DFT results

r2SCAN gives interstitial Fe in β-Si3N4 (space group P63/m) (in the lowest form on its migration path) (remark: not checked against measurements) a relaxation volume in charge state +1 with the Fermi level at the valence band maximum of 1.8 Å³ and a charge-state +1 relaxation volume, Fermi level pinned to the conduction band edge of 4.1 Å³.
DD-r2SCAN gives As on Si's site next to F on C's site in 4H-SiC (space group P63mc) (in its lowest form at each charge) (remark: not checked against measurements) a relaxation volume in charge state +1 with the Fermi level at the valence band maximum of 8.8 Å³, a charge-state +1 relaxation volume, Fermi level pinned to the conduction band edge of 9.3 Å³, a dΔE_f/dε for (001) in-plane biaxial strain (positive in tension), q = +1, εF = 0 at the VBM of -292 meV/%, a lowest slope of formation energy vs. tensile strain among defect orientations, uniaxial stress along [100], charge +1, Fermi level at the valence band maximum of -140 meV/% and a max. dE_f/dε over orientations (uniaxial stress ∥ [100], tensile ε > 0, q = +1, EF = E_VBM) of -97 meV/%.
DD-r2SCAN gives a pair made of a silicon-on-lanthanum substitution and an oxygen interstitial in hexagonal lanthanum oxide (space group P-3m1) (in its lowest form at each charge) (remark: not checked against measurements) a relaxation volume in charge state -1 with the Fermi level at the valence band maximum of 7.5 Å³, a charge-state -1 relaxation volume, Fermi level pinned to the conduction band edge of 7.0 Å³, a dΔE_f/dε for (001) in-plane biaxial strain (positive in tension), q = -1, εF = 0 at the VBM of 126 meV/%, a lowest slope of formation energy vs. tensile strain among defect orientations, uniaxial stress along [100], charge -1, Fermi level at the valence band maximum of -1 meV/% and a max. dE_f/dε over orientations (uniaxial stress ∥ [100], tensile ε > 0, q = -1, EF = E_VBM) of 72 meV/%.
r2SCAN predicts that a pair made of an aluminum-on-gallium substitution and an oxygen interstitial in monoclinic gallium oxide (in its lowest form at each charge) (remark: not checked against measurements) has a relaxation volume in charge state +1 with the Fermi level at the valence band maximum of 5.7 Å³ and a charge-state +1 relaxation volume, Fermi level pinned to the conduction band edge of 12.9 Å³.
RPBE gives a silver-vacancy complex in ruthenium (in the lowest form on its migration path) (remark: a rival form or path lies close; the same calculation in PBEsol missed its lab check) a trace of the relaxation volume tensor of -0.4 Å³.
r2SCAN gives a pair made of a boron-on-gallium substitution and a boron-on-gallium substitution in gallium nitride (in its lowest form at each charge) (remark: not checked against measurements) a relaxation volume in charge state +1 with the Fermi level at the valence band maximum of -18.8 Å³, a charge-state +1 relaxation volume, Fermi level pinned to the conduction band edge of -13.1 Å³, a dΔE_f/dε for (001) in-plane biaxial strain (positive in tension), q = +1, εF = 0 at the VBM of 269 meV/%, a lowest slope of formation energy vs. tensile strain among defect orientations, uniaxial stress along [100], charge +1, Fermi level at the valence band maximum of 31 meV/% and a max. dE_f/dε over orientations (uniaxial stress ∥ [100], tensile ε > 0, q = +1, EF = E_VBM) of 160 meV/%.
DD-r2SCAN gives a nitrogen-on-oxygen substitution in theta-alumina (in its lowest form at each charge) (remark: not checked against measurements) a relaxation volume in charge state -1 with the Fermi level at the valence band maximum of 3.5 Å³, a charge-state -1 relaxation volume, Fermi level pinned to the conduction band edge of -3.7 Å³, a dΔE_f/dε for (001) in-plane biaxial strain (positive in tension), q = -1, εF = 0 at the VBM of -82 meV/% and a linear coefficient of E_f(ε) for uniaxial stress in the [100] direction, ε > 0 in tension, charge state -1, εF at the VBM of -30 meV/%.
DD-r2SCAN predicts that a pair made of a substitutional boron impurity and a substitutional boron impurity in cubic diamond (carbon) (in its lowest form at each charge) has a V_rel (q = 0) of 4.3 Å³, a rate of change of formation energy with (001) in-plane biaxial tensile strain at charge 0 of -227 meV/%, a strain derivative of the defect formation energy for uniaxial stress along [110] (tensile strain positive), charge state 0, minimum over defect orientations of -137 meV/% and a highest slope of formation energy vs. tensile strain among defect orientations, uniaxial stress along [110], charge 0 of -87 meV/%.
HSE06 gives Ir on Si's site in alpha-quartz SiO2 (space group P3221) (in its lowest form at each charge) (remark: not checked against measurements) a relaxation volume in charge state +1 with the Fermi level at the valence band maximum of -1.3 Å³, a charge-state +1 relaxation volume, Fermi level pinned to the conduction band edge of 15.5 Å³, a dΔE_f/dε for (001) in-plane biaxial strain (positive in tension), q = +1, εF = 0 at the VBM of 33 meV/%, a lowest slope of formation energy vs. tensile strain among defect orientations, uniaxial stress along [100], charge +1, Fermi level at the valence band maximum of -2 meV/% and a max. dE_f/dε over orientations (uniaxial stress ∥ [100], tensile ε > 0, q = +1, EF = E_VBM) of 50 meV/%.
r2SCAN gives a pair made of a magnesium-on-gallium substitution and a hydrogen interstitial defect in gallium phosphide (in its lowest form at each charge) (remark: the pair may not be bound; not checked against measurements) a relaxation volume in charge state -2 with the Fermi level at the valence band maximum of 9.5 Å³, a charge-state -2 relaxation volume, Fermi level pinned to the conduction band edge of 15.7 Å³, a lower bound over defect orientations of the formation energy change per unit tensile biaxial strain in the (001) plane, charge -2, Fermi level at VBM of -65 meV/%, a maximum dE_f/dε over defect orientations for biaxial tensile strain in the (001) plane, q = -2, EF at the VBM of -49 meV/%, a lowest slope of formation energy vs. tensile strain among defect orientations, uniaxial stress along [110], charge -2, Fermi level at the valence band maximum of -46 meV/% and a max. dE_f/dε over orientations (uniaxial stress ∥ [110], tensile ε > 0, q = -2, EF = E_VBM) of -3 meV/%.
DD-r2SCAN predicts that Mg on Hf's site next to a vacancy of O in HfO2 (space group Pca21) (in its lowest form at each charge) (remark: not checked against measurements) has a V_rel (q = 0) of 0.2 Å³, a rate of change of formation energy with (001) in-plane biaxial tensile strain at charge 0 of 67 meV/% and a slope of defect formation energy vs. axial tensile strain, uniaxial stress in the [100] direction, q = 0 of 36 meV/%.
r2SCAN predicts that a gallium-on-nickel substitution in MnP-type nickel monosilicide (space group Pnma) (remark: not checked against measurements) has a trace of the relaxation volume tensor of 7.6 Å³, a biaxial strain coefficient of the formation energy, (001) plane, tensile strain positive of -155 meV/% and a ∂E_form/∂ε for [100] uniaxial loading with free lateral relaxation, tensile strain positive of -3 meV/%.
HSE06 gives a hafnium interstitial defect in silicon (in the lowest form on its migration path) (remark: the same calculation in r2SCAN missed its lab check) a relaxation volume in charge state +1 with the Fermi level at the valence band maximum of 14.0 Å³ and a charge-state +1 relaxation volume, Fermi level pinned to the conduction band edge of 11.1 Å³.
HSEsol gives a vacancy of La in rhombohedral LaAlO3 (space group R-3c) (in its lowest form at each charge) (remark: rough, as the host's stress is far from linear; not checked against measurements) a relaxation volume in charge state -3 with the Fermi level at the valence band maximum of 0.1 Å³, a charge-state -3 relaxation volume, Fermi level pinned to the conduction band edge of 5.4 Å³, a dΔE_f/dε for (001) in-plane biaxial strain (positive in tension), q = -3, εF = 0 at the VBM of 53 meV/% and a linear coefficient of E_f(ε) for uniaxial stress in the [100] direction, ε > 0 in tension, charge state -3, εF at the VBM of 10 meV/%.
r2SCAN gives H migration by the interstitial mechanism in IrAl (space group Pm-3m) (at the highest saddle for diffusion in three dimensions, H next to 1 Ir and 2 Al) (remark: the real crystal is probably full of vacancies, unlike this ideal one; rough, from a coarse k-mesh) a trace of the relaxation volume tensor of 4.8 Å³.
RPBE gives a substitutional iridium impurity in copper (remark: the same calculation in PBEsol missed its lab check) a trace of the relaxation volume tensor of 3.0 Å³, a biaxial strain coefficient of the formation energy, (111) plane, tensile strain positive of -30 meV/% and a ∂E_form/∂ε for [100] uniaxial loading with free lateral relaxation, tensile strain positive of -4 meV/%.
HSE06 gives N on Ge's site next to interstitial O in diamond-cubic Ge (space group Fd-3m) (in its lowest form at each charge) a V_rel (q = 0) of -5.8 Å³, a biaxial strain coefficient of the defect formation energy ((001) plane, tensile positive), lowest value over all orientations, charge state 0 of 27 meV/%, an upper bound over defect orientations of the formation energy change per unit tensile biaxial strain in the (001) plane, defect charge 0 of 50 meV/%, a strain derivative of the defect formation energy for uniaxial stress along [110] (tensile strain positive), charge state 0, minimum over defect orientations of -80 meV/% and a highest slope of formation energy vs. tensile strain among defect orientations, uniaxial stress along [110], charge 0 of 106 meV/%.
PBEsol gives Al on Au's site next to a vacancy of Au in Au (space group Fm-3m) (in the lowest form on its migration path) (remark: a rival form or path lies close; this method missed its lab check) a trace of the relaxation volume tensor of -9.6 Å³.
RPBE predicts that Ge on Si's site in NiSi2 (space group Fm-3m) (remark: not checked against measurements) has a trace of the relaxation volume tensor of 4.0 Å³, a biaxial strain coefficient of the formation energy, (001) plane, tensile strain positive of -20 meV/% and a ∂E_form/∂ε for [100] uniaxial loading with free lateral relaxation, tensile strain positive of -6 meV/%.
PBEsol predicts that Ti on Zr's site next to a vacancy of Zr in monoclinic ZrO2 (space group P21/c) (in the lowest form on its migration path) (remark: a rival form or path lies close; not checked against measurements) has a relaxation volume in charge state -4 with the Fermi level at the valence band maximum of 9.4 Å³ and a charge-state -4 relaxation volume, Fermi level pinned to the conduction band edge of 5.5 Å³.
r2SCAN predicts that a vacancy of B next to interstitial H in BN (space group F-43m) (in its lowest form at each charge) (remark: not checked against measurements) has a relaxation volume in charge state -2 with the Fermi level at the valence band maximum of 2.9 Å³, a charge-state -2 relaxation volume, Fermi level pinned to the conduction band edge of 1.9 Å³, a dΔE_f/dε for (001) in-plane biaxial strain (positive in tension), q = -2, εF = 0 at the VBM of -113 meV/%, a lowest slope of formation energy vs. tensile strain among defect orientations, uniaxial stress along [110], charge -2, Fermi level at the valence band maximum of -77 meV/% and a max. dE_f/dε over orientations (uniaxial stress ∥ [110], tensile ε > 0, q = -2, EF = E_VBM) of -36 meV/%.
PBEsol gives a carbon interstitial defect in HZO (space group Pc) (an ordered alloy, in the lowest form on its migration path) (remark: a rival form or path lies close; not checked against measurements) a relaxation volume in charge state +4 with the Fermi level at the valence band maximum of 12.6 Å³ and a charge-state +4 relaxation volume, Fermi level pinned to the conduction band edge of 21.5 Å³.
r2SCAN gives a phosphorus-on-silicon substitution in zinc-blende SiGe (an ordered alloy, in its lowest form at each charge) (remark: the same atoms are lower as another defect; not checked against measurements) a relaxation volume in charge state +1 with the Fermi level at the valence band maximum of -0.6 Å³, a charge-state +1 relaxation volume, Fermi level pinned to the conduction band edge of -3.4 Å³, a dΔE_f/dε for (001) in-plane biaxial strain (positive in tension), q = +1, εF = 0 at the VBM of 4 meV/% and a linear coefficient of E_f(ε) for uniaxial stress in the [110] direction, ε > 0 in tension, charge state +1, εF at the VBM of 2 meV/%.
r2SCAN predicts that Pt on Al's site in Pt2Al3 (space group P-3m1) (the 1a Al site) has a defect relaxation volume (180-site supercell) of 4.2 Å³, a nearest defect atom–Pt distance of 2.65 Å, an off-center displacement of the Pt defect atom of 0.44 Å and a Bader charge of the Pt defect atom of -0.88 e.